Calculated properties

When Cu₅FeSc₆O₁₃ [P6̄m2] (element: Fe) is calculated with PBEsol+U+V (U and V by linear response), the PBEsol+U+V max. site moment is 3.69 μB.
When V₆(PO₄)₄(OH)₃F [P1] (element: V) is calculated with PBEsol+U+V (U and V by linear response), the PBEsol+U+V max. site moment is 2.25 μB.